Computed values

a-In–Ga–Zn–O with cation ratio In:Ga:Zn = 1:2:1, In atom (bonded to 5 O; 3.81 Å from the defect) at interstitial H (charge -1; as a hydroxyl; nearest metals Ga at 2.3 Å, Ga at 2.3 Å, Zn at 2.8 Å, Zn at 3.0 Å and In at 3.0 Å) | HSE06 on r2SCAN geometries (remark: such values missed their lab check, which had only other elements; a learned potential made the glass; metals trap two of the electrons, and in HSE06 such forms are almost never as stable as charge +1; includes a lasting rearrangement of the glass; the sign means little, as η is near 1) | ¹¹⁵In NMR quadrupolar coupling parameter C_Q -257 MHz
indium gallium oxide (amorphous, 2 In per 1 Ga), In atom (bonded to 5 O; 3.55 Å from the defect) at an O vacancy with one H 4.1 Å away (charge -1; as H on metal; the missing O was bonded to 1 In and 2 Ga; the metals nearest to the vacant site are In at 1.6 Å, In at 1.6 Å, In at 2.9 Å, In at 3.2 Å and Ga at 3.5 Å) | HSE06 on r2SCAN geometries (remark: such values missed their lab check, which had only other elements; a learned potential made the glass; metals trap two of the electrons, and in HSE06 such forms are almost never as stable as charge +1) | ¹¹⁵In NMR quadrupolar coupling parameter C_Q -231 MHz